First-principles data

4-atom Nb cluster on CH3-terminated Si(111), with one CH3 per top-layer Si atom, minimum-energy configuration found, non-reacted with the surface
functional: rev-vdW-DF2
remark: the same calculation in r2SCAN+rVV10 missed its lab check; rests on an intact structure that is metastable against reacting with the surface; the program warned about an electronic state
per-atom atomization energy of the supported cluster, to free atoms and the bare surface: 4.04 eV

a 6-atom Fe cluster on monolayer MoTe2, lowest form found, unreacted with the surface
functional: HSE06+D3(BJ)//r2SCAN+rVV10
remark: the same calculation in r2SCAN+rVV10 missed its lab check; a larger cell may hold a lower, longer shape; the flat form isn't level
per-atom atomization energy of the supported cluster, to free atoms and the bare surface: 2.02 eV

Sn_2 on W(110)-(2×1)-O (0.5 ML, threefold hollow sites), minimum-energy configuration found, non-reacted with the surface
functional: PBEsol
remark: the same calculation in r2SCAN+rVV10 missed its lab check; the program warned about an electronic state
per-atom atomization energy of the supported cluster, to free atoms and the bare surface: 3.75 eV

adsorbed 3-atom Nb cluster on hydroxylated monoclinic-phase HfO2(-111) carrying 2.3 terminal and 2.3 bridging OH per nm², minimum-energy configuration found, non-reacted with the surface
functional: rev-vdW-DF2
remark: the same calculation in r2SCAN+rVV10 missed its lab check; may include a change of the surface itself; rests on an intact structure that is metastable against reacting with the surface; the program warned about an electronic state
per-atom atomization energy of the supported cluster, to free atoms and the bare surface: 4.65 eV